Relaxed structures from a DFT study of Al(CH3)2Cp adsorbed on Al/Cu-terminated θ-CuAl2(101)

They can include metastable forms and reference structures, such as a clean host or a free molecule. Learned potentials proposed many of the starting structures, and made any amorphous part.

A slab (Al49C7Cu24H11), relaxed in rev-vdW-DF2 with the first 30 atoms held:
91
Lattice="12.0884 0 0 -3.0221 11.6434 0 0 0 25" pbc="T T F"
Al 3.979 2.763 6
Al 10.023 2.763 6
Al 0.957 6.644 6
Al 7.001 6.644 6
Al -2.065 10.525 6
Al 3.979 10.525 6
Cu 0 1.254 6.348
Cu 6.044 1.254 6.348
Cu 3.022 5.135 6.348
Cu 9.066 5.135 6.348
Cu 0 9.016 6.348
Cu 6.044 9.016 6.348
Al 0.957 3.626 6.696
Al 7.001 3.626 6.696
Al 3.979 7.507 6.696
Al 10.023 7.507 6.696
Al 0.957 11.388 6.696
Al 7.001 11.388 6.696
Al 2.065 1.235 7.896
Al 8.11 1.235 7.896
Al -0.957 5.116 7.896
Al 5.088 5.116 7.896
Al 2.065 8.997 7.896
Al 8.11 8.997 7.896
Cu 3.022 3.607 8.244
Cu 9.066 3.607 8.244
Cu 0 7.488 8.244
Cu 6.044 7.488 8.244
Cu 3.022 11.369 8.244
Cu 9.066 11.369 8.244
Al 5.071 2.096 8.582
Al 11.125 2.078 8.614
Al 2.045 5.96 8.581
Al 8.086 5.955 8.59
Al -0.991 9.826 8.571
Al 5.055 9.842 8.588
Al 0.971 3.589 9.745
Al 4.006 7.422 9.714
Al 7.005 11.324 9.748
Al 0.938 11.351 9.694
Al 7.016 3.565 9.76
Al 10.031 7.443 9.761
Cu 9.059 2.041 10.145
Cu -0.024 5.922 10.128
Cu 9.038 9.8 10.142
Cu 2.993 2.07 10.157
Cu 6.034 5.905 10.152
Cu 2.99 9.819 10.187
Al 0.934 0.515 10.502
Al 7.021 0.495 10.502
Al 3.989 4.369 10.51
Al 10.027 4.375 10.496
Al 0.963 8.237 10.526
Al 7.031 8.219 10.502
Al 5.045 1.966 11.622
Al 2 5.85 11.645
Al -1.016 9.737 11.592
Al 5.077 9.744 11.582
Al 11.101 2.017 11.674
Al 8.062 5.858 11.666
Cu 3.018 0.393 11.916
Cu 3.076 8.131 11.939
Cu 9.105 0.423 12.029
Cu 0.016 4.3 11.998
Cu 6.059 4.277 12.046
Cu 9.094 8.176 12.041
Al 7.722 2.511 12.334
Al 4.679 6.35 12.346
Al -1.359 6.376 12.343
Al 7.693 10.251 12.328
Al 1.663 10.358 12.335
Al 1.754 2.587 12.395
H 2.888 3.723 14.141
H 3.904 11.219 14.111
Al 2.366 0.579 14.168
C 2.272 2.853 14.445
H 2.474 8.912 14.392
C 2.902 11.131 14.533
C 2.099 9.923 14.568
H 11.917 0.513 14.67
H 1.365 3.222 14.945
C 0.727 0.084 15.144
C 5.211 0.5 15.153
H 2.914 2.4 15.231
H -2.436 10.634 15.176
H 5.541 1.531 15.271
C 0.906 10.219 15.264
H 0.118 9.509 15.509
C 0.925 11.608 15.591
H 0.749 0.447 16.186
H 3.341 0.394 16.395

A slab (Al49C7Cu24H11), relaxed in rev-vdW-DF2 with the first 30 atoms held:
91
Lattice="12.0884 0 0 -3.0221 11.6434 0 0 0 25" pbc="T T F"
Al 3.979 2.763 6
Al 10.023 2.763 6
Al 0.957 6.644 6
Al 7.001 6.644 6
Al -2.065 10.525 6
Al 3.979 10.525 6
Cu 0 1.254 6.348
Cu 6.044 1.254 6.348
Cu 3.022 5.135 6.348
Cu 9.066 5.135 6.348
Cu 0 9.016 6.348
Cu 6.044 9.016 6.348
Al 0.957 3.626 6.696
Al 7.001 3.626 6.696
Al 3.979 7.507 6.696
Al 10.023 7.507 6.696
Al 0.957 11.388 6.696
Al 7.001 11.388 6.696
Al 2.065 1.235 7.896
Al 8.11 1.235 7.896
Al -0.957 5.116 7.896
Al 5.088 5.116 7.896
Al 2.065 8.997 7.896
Al 8.11 8.997 7.896
Cu 3.022 3.607 8.244
Cu 9.066 3.607 8.244
Cu 0 7.488 8.244
Cu 6.044 7.488 8.244
Cu 3.022 11.369 8.244
Cu 9.066 11.369 8.244
Al 5.04 2.078 8.588
Al 11.118 2.076 8.598
Al 2.055 5.974 8.58
Al 8.088 5.964 8.587
Al -0.98 9.844 8.579
Al 5.068 9.838 8.594
Al 0.939 3.607 9.749
Al 7.003 3.557 9.741
Al 10.031 7.457 9.723
Al 0.979 11.309 9.703
Al 3.995 7.446 9.762
Al 7.013 11.325 9.764
Cu 9.048 2.04 10.145
Cu -0.01 5.926 10.128
Cu 6.034 5.919 10.139
Cu 9.05 9.803 10.143
Cu 2.964 2.075 10.221
Cu 3.01 9.788 10.152
Al 0.955 0.503 10.533
Al 7.042 0.455 10.499
Al 3.984 4.383 10.507
Al 10.035 4.376 10.486
Al 0.976 8.233 10.506
Al 7.002 8.254 10.504
Al 5.089 1.982 11.545
Al 11.09 2.025 11.634
Al -1.002 9.716 11.633
Al 2.013 5.851 11.667
Al 8.06 5.872 11.65
Al 5.039 9.745 11.668
Cu 3.092 0.345 11.925
Cu 9.101 0.425 12.039
Cu 6.079 4.297 12.02
Cu 3.049 8.156 12.042
Cu 9.071 8.186 12.025
Cu -0.019 4.364 12.071
Al 7.706 2.503 12.34
Al -1.366 6.426 12.259
Al 4.696 6.38 12.341
Al 7.7 10.266 12.346
Al 1.684 2.688 12.404
Al 1.67 10.215 12.359
H 4.055 3.198 14.079
H 2.564 0.903 14.158
C 2.203 1.912 14.387
C 3.052 3.092 14.493
Al -0.445 4.775 14.519
H 9.896 2.838 14.767
H 9.101 4.423 14.826
H 0.901 7.011 14.859
C 1.03 2.166 15.152
C 9.997 3.866 15.151
H 0.212 1.466 15.31
C 2.385 4.031 15.266
H -0.801 7.221 15.315
C 0.048 6.516 15.353
H 2.745 5.028 15.511
C 1.126 3.473 15.671
H 9.965 3.816 16.253
H 0.311 6.388 16.418
H 0.502 3.858 16.48

A slab (Al49C7Cu24H11), relaxed in rev-vdW-DF2 with the first 30 atoms held:
91
Lattice="12.0884 0 0 -3.0221 11.6434 0 0 0 25" pbc="T T F"
Al 3.979 2.763 6
Al 10.023 2.763 6
Al 0.957 6.644 6
Al 7.001 6.644 6
Al -2.065 10.525 6
Al 3.979 10.525 6
Cu 0 1.254 6.348
Cu 6.044 1.254 6.348
Cu 3.022 5.135 6.348
Cu 9.066 5.135 6.348
Cu 0 9.016 6.348
Cu 6.044 9.016 6.348
Al 0.957 3.626 6.696
Al 7.001 3.626 6.696
Al 3.979 7.507 6.696
Al 10.023 7.507 6.696
Al 0.957 11.388 6.696
Al 7.001 11.388 6.696
Al 2.065 1.235 7.896
Al 8.11 1.235 7.896
Al -0.957 5.116 7.896
Al 5.088 5.116 7.896
Al 2.065 8.997 7.896
Al 8.11 8.997 7.896
Cu 3.022 3.607 8.244
Cu 9.066 3.607 8.244
Cu 0 7.488 8.244
Cu 6.044 7.488 8.244
Cu 3.022 11.369 8.244
Cu 9.066 11.369 8.244
Al 5.066 2.083 8.587
Al 11.121 2.093 8.58
Al 2.046 5.957 8.594
Al 8.087 5.963 8.579
Al -1.004 9.84 8.588
Al 5.073 9.838 8.597
Al 7.009 3.577 9.723
Al 10.045 7.428 9.704
Al 0.959 11.32 9.741
Al 6.983 11.369 9.748
Al 0.973 3.565 9.762
Al 3.99 7.444 9.763
Cu 3.011 2.038 10.139
Cu 9.056 2.045 10.128
Cu 6.027 5.923 10.143
Cu 3.003 9.802 10.146
Cu -0.013 5.907 10.152
Cu 9.008 9.838 10.22
Al 0.961 0.503 10.507
Al 7.012 0.495 10.485
Al 3.979 4.373 10.503
Al 10.041 4.352 10.506
Al 0.997 8.218 10.499
Al 6.999 8.265 10.534
Al -0.956 9.745 11.546
Al 8.063 5.835 11.634
Al 5.047 9.787 11.634
Al 5.038 1.992 11.65
Al 11.078 1.97 11.668
Al 2.017 5.863 11.668
Cu 9.136 8.108 11.926
Cu 3.058 0.417 12.02
Cu 0.026 4.275 12.042
Cu 6.049 4.305 12.025
Cu 3.057 8.188 12.038
Cu 9.045 0.483 12.07
Al 1.675 2.501 12.34
Al 7.7 2.545 12.259
Al 4.678 6.385 12.345
Al 1.661 10.265 12.339
Al -1.353 6.335 12.359
Al 7.73 10.454 12.402
H -1.992 11.019 14.079
H 8.653 8.696 14.159
C 8.271 9.698 14.386
Al 8.602 0.879 14.516
C 9.096 10.894 14.493
H 6.063 0.488 14.801
H 3.862 10.559 14.761
H 9.907 3.138 14.868
C 7.091 9.928 15.149
C 3.942 11.592 15.138
C 11.431 0.175 15.266
H 8.2 3.314 15.323
H 6.288 9.211 15.306
C 9.062 2.625 15.358
H 11.771 1.18 15.512
C 7.161 11.237 15.668
H 3.9 11.548 16.241
H 9.325 2.497 16.423
H 6.527 11.609 16.476

A slab (Al49C7Cu24H11), relaxed in rev-vdW-DF2 with the first 30 atoms held:
91
Lattice="12.0884 0 0 -3.0221 11.6434 0 0 0 25" pbc="T T F"
Al 3.979 2.763 6
Al 10.023 2.763 6
Al 0.957 6.644 6
Al 7.001 6.644 6
Al -2.065 10.525 6
Al 3.979 10.525 6
Cu 0 1.254 6.348
Cu 6.044 1.254 6.348
Cu 3.022 5.135 6.348
Cu 9.066 5.135 6.348
Cu 0 9.016 6.348
Cu 6.044 9.016 6.348
Al 0.957 3.626 6.696
Al 7.001 3.626 6.696
Al 3.979 7.507 6.696
Al 10.023 7.507 6.696
Al 0.957 11.388 6.696
Al 7.001 11.388 6.696
Al 2.065 1.235 7.896
Al 8.11 1.235 7.896
Al -0.957 5.116 7.896
Al 5.088 5.116 7.896
Al 2.065 8.997 7.896
Al 8.11 8.997 7.896
Cu 3.022 3.607 8.244
Cu 9.066 3.607 8.244
Cu 0 7.488 8.244
Cu 6.044 7.488 8.244
Cu 3.022 11.369 8.244
Cu 9.066 11.369 8.244
Al 5.068 2.076 8.594
Al 11.109 2.082 8.579
Al 2.018 5.959 8.589
Al 8.095 5.957 8.598
Al 5.066 9.845 8.587
Al -0.967 9.856 8.58
Al 0.979 3.547 9.704
Al 3.981 7.439 9.741
Al 10.005 7.488 9.748
Al 7.009 11.339 9.722
Al 7.012 3.563 9.764
Al 0.973 11.327 9.762
Cu 9.049 2.042 10.143
Cu 6.025 5.921 10.145
Cu 3.011 9.8 10.139
Cu 9.056 9.807 10.128
Cu 3.009 2.026 10.152
Cu -0.058 5.957 10.22
Al 0.976 0.471 10.506
Al 7.001 0.492 10.503
Al 4.02 4.337 10.499
Al 10.021 4.384 10.533
Al 0.961 8.265 10.507
Al 7.012 8.257 10.486
Al 2.067 5.863 11.546
Al 11.085 1.954 11.633
Al 8.068 5.907 11.634
Al 5.039 1.983 11.668
Al -1.01 9.733 11.667
Al 5.037 9.754 11.65
Cu 0.07 4.226 11.925
Cu 3.049 0.394 12.042
Cu 9.071 0.424 12.024
Cu 6.079 4.307 12.039
Cu 3.057 8.179 12.021
Cu 9.046 8.245 12.07
Al 7.7 2.504 12.345
Al 4.684 6.385 12.34
Al 1.674 10.262 12.341
Al 7.7 10.308 12.258
Al 1.67 2.453 12.359
Al -1.338 6.572 12.404
H 1.028 7.094 14.081
H -0.45 4.791 14.158
C -0.817 5.799 14.388
C 0.025 6.983 14.494
Al 8.614 8.653 14.517
H 6.869 6.714 14.768
H 6.071 8.299 14.818
H -2.136 10.894 14.854
C 6.967 7.745 15.147
C 10.096 6.046 15.151
H 9.282 5.341 15.308
C -0.648 7.918 15.266
C 9.101 10.397 15.349
H 8.25 11.098 15.312
H -0.294 8.918 15.511
C -1.904 7.354 15.669
H 6.932 7.699 16.25
H 9.365 10.27 16.415
H 9.556 7.735 16.478

A slab (Al49C7Cu24H11), relaxed in rev-vdW-DF2 with the first 30 atoms held:
91
Lattice="12.0884 0 0 -3.0221 11.6434 0 0 0 25" pbc="T T F"
Al 3.979 2.763 6
Al 10.023 2.763 6
Al 0.957 6.644 6
Al 7.001 6.644 6
Al -2.065 10.525 6
Al 3.979 10.525 6
Cu 0 1.254 6.348
Cu 6.044 1.254 6.348
Cu 3.022 5.135 6.348
Cu 9.066 5.135 6.348
Cu 0 9.016 6.348
Cu 6.044 9.016 6.348
Al 0.957 3.626 6.696
Al 7.001 3.626 6.696
Al 3.979 7.507 6.696
Al 10.023 7.507 6.696
Al 0.957 11.388 6.696
Al 7.001 11.388 6.696
Al 2.065 1.235 7.896
Al 8.11 1.235 7.896
Al -0.957 5.116 7.896
Al 5.088 5.116 7.896
Al 2.065 8.997 7.896
Al 8.11 8.997 7.896
Cu 3.022 3.607 8.244
Cu 9.066 3.607 8.244
Cu 0 7.488 8.244
Cu 6.044 7.488 8.244
Cu 3.022 11.369 8.244
Cu 9.066 11.369 8.244
Al 5.072 2.096 8.582
Al 11.126 2.078 8.613
Al 2.046 5.961 8.581
Al 8.087 5.957 8.59
Al -0.989 9.827 8.573
Al 5.056 9.843 8.588
Al 0.971 3.59 9.744
Al 4.006 7.424 9.716
Al 7.006 11.324 9.748
Al 0.939 11.351 9.699
Al 7.016 3.567 9.758
Al 10.032 7.444 9.763
Cu 9.061 2.042 10.143
Cu -0.023 5.923 10.129
Cu 9.041 9.801 10.142
Cu 2.996 2.07 10.154
Cu 6.035 5.907 10.152
Cu 2.992 9.822 10.188
Al 0.937 0.516 10.504
Al 7.024 0.497 10.502
Al 3.989 4.37 10.511
Al 10.029 4.375 10.497
Al 0.963 8.242 10.528
Al 7.033 8.221 10.504
Al 5.049 1.967 11.623
Al 2.001 5.855 11.644
Al -1.013 9.743 11.597
Al 5.082 9.747 11.582
Al 11.106 2.019 11.675
Al 8.063 5.859 11.667
Cu 3.018 0.4 11.922
Cu 3.075 8.136 11.942
Cu 9.108 0.426 12.027
Cu 0.018 4.301 11.999
Cu 6.058 4.279 12.045
Cu 9.096 8.178 12.042
Al 7.732 2.523 12.328
Al -1.358 6.376 12.344
Al 4.68 6.354 12.346
Al 7.701 10.258 12.33
Al 1.672 10.371 12.339
Al 1.77 2.604 12.392
H 2.917 3.757 14.115
H 3.948 11.303 14.08
Al 2.402 0.632 14.183
C 2.306 2.892 14.443
H 2.542 8.987 14.408
C 2.952 11.211 14.517
C 2.159 9.997 14.572
H -0.128 0.545 14.711
H 1.398 3.27 14.935
C 5.259 0.581 15.132
C 0.778 0.125 15.177
H 5.582 1.616 15.237
H 2.952 2.464 15.241
H -2.375 10.674 15.213
C 0.973 10.291 15.279
H 0.194 9.577 15.543
C 4.004 0.039 15.59
H 0.809 0.49 16.218
H 3.405 0.472 16.398
